Calculated properties

Task: estimate the r2SCAN result for ZnCuFe (space group I4mm).
Answer: resistivity times mean free path along worst axis 9.66 ×10⁻¹⁶ Ω m² and spin polarisation of current 57 %

Q: What does r2SCAN give for Ce5AcN6 (space group C2/m)?
A: The resistivity times mean free path along worst axis is 25.1 ×10⁻¹⁶ Ω m² and the spin polarisation of current is -61 %.

Q: What does r2SCAN give for Ni2IrTe4 (space group C2/m)?
A: The resistivity times mean free path along worst axis is 28.3 ×10⁻¹⁶ Ω m².

Q: What does r2SCAN give for Sn4Sc3Y2 (space group P2_1/c)?
A: The resistivity times mean free path along worst axis is 73.8 ×10⁻¹⁶ Ω m².

Q: What does r2SCAN give for MgTiRh2 (space group P4/mmm)?
A: The resistivity times mean free path along worst axis is 52.8 ×10⁻¹⁶ Ω m².

Task: estimate the r²SCAN+rVV10 result for InLaSr2N (space group P4/mmm).
Answer: resistivity times mean free path along worst axis 49.7 ×10⁻¹⁶ Ω m²

Q: What does r2SCAN give for ScRhGe (space group Pnma)?
A: The resistivity times mean free path along worst axis is 35.4 ×10⁻¹⁶ Ω m².

Task: estimate the r2SCAN result for Pt2Ni3Mn2 (space group C2/m).
Answer: resistivity times mean free path along worst axis 20.9 ×10⁻¹⁶ Ω m²

Task: estimate the r2SCAN result for YSc4Ga5 (space group P4/mmm).
Answer: resistivity times mean free path along worst axis 35.7 ×10⁻¹⁶ Ω m²

Task: estimate the r2SCAN result for AlZn2Zr2 (space group P4/mbm).
Answer: resistivity times mean free path along worst axis 21.3 ×10⁻¹⁶ Ω m²

Q: What does r2SCAN give for SnIrHf (space group P-62m)?
A: The resistivity times mean free path along worst axis is 297 ×10⁻¹⁶ Ω m².

Task: estimate the r2SCAN result for Rh6VTi5 (space group Immm).
Answer: resistivity times mean free path along worst axis 28.6 ×10⁻¹⁶ Ω m²

Q: What does r2SCAN give for V7Ti5 (space group P-3m1)?
A: The resistivity times mean free path along worst axis is 35.6 ×10⁻¹⁶ Ω m².

Q: What does r2SCAN give for Mg2Rh5B2As (space group P4/mbm)?
A: The resistivity times mean free path along worst axis is 25.8 ×10⁻¹⁶ Ω m².

Q: What does r2SCAN give for CrPdS2 (space group P6_3/mmc)?
A: The resistivity times mean free path along worst axis is 40.4 ×10⁻¹⁶ Ω m².

Task: estimate the r2SCAN result for Ga3Pt4CaSr2 (space group P-4m2).
Answer: resistivity times mean free path along worst axis 25.1 ×10⁻¹⁶ Ω m²